Calculated properties

Lu₂ZnNi₂ (Immm), -1.5% uniaxial deformation along [100]
functional: DFT-HSE06
density of states within about 0.2 eV of the Fermi energy: 0.466 states/eV per atom
strain energy per atom: 1.322 meV atom⁻¹
stress along the uniaxial loading direction (positive for tension): -1.511 GPa

Ca₄NiSe₆ (R3̄c)
functional: PET-OMAD-S (machine-learned potential)
C44: 17.26 GPa
VRH Poisson's ratio: 0.289
polycrystalline longitudinal sound velocity: 3.730 km/s
polycrystalline shear wave velocity: 2.032 km/s
elastic Debye temperature θD: 237.4 K

Sc₄RuCo (P4/mmm), biaxially strained by +0.5% in the (001) plane
functional: DFT-r2SCAN
density of states within about 0.2 eV of the Fermi energy: 0.388 states/eV per atom
spin polarisation in the vicinity of the Fermi level: 56.48 %
maximum site-projected spin moment: 1.326 Bohr magnetons

Sr3Cu2Fe2O5S2 (I4/mmm), +1% biaxial strain in the (001) plane
functional: PBEsol+DMFT
largest paramagnetic-state d-shell local moment at long times: 4.646 Bohr magnetons
maximum instantaneous local moment of a d shell: 4.679 Bohr magnetons

MgPb₃S₃Se (R3m), biaxially strained by +3% in the (0001) plane
functional: DFT-PBEsol
median energy of optical excitations: 3.069 eV
strain energy per atom: 11.14 meV atom⁻¹
mean in-plane stress σ∥ (positive = tensile): 2.421 GPa

Zr3Se2 (I4/mmm), at 4.5 GPa
functional: r²SCAN+D3(BJ)-ATM
density of states within about 0.2 eV of the Fermi energy: 0.357 states/eV per atom

Nb₆MnIn (Pm3̄)
functional: DFT-r2SCAN
VRH Poisson's ratio: 0.323
polycrystalline longitudinal sound velocity: 5.692 km/s
polycrystalline shear wave velocity: 2.911 km/s
elastic Debye temperature θD: 374.5 K

beryllium telluride (F4̄3m), uniaxially strained by +2.4% along [110], zero transverse strain
functional: M08-SO
theoretical electronic band gap: 4.19 eV
experiment: unstrained BeTe (zinc blende, F-43m): band gap = 2.8 eV (300 K, indirect, optical reflection)